Simulation summary

DFT-r2SCAN run on AlZn2Zr2 in Cmmm, orthorhombic finished: shear modulus = 70 GPa, Young modulus = 175 GPa
DFT-r2SCAN run on AuInTi6 in Pm-3, cubic finished: computed Eg = 0.00 eV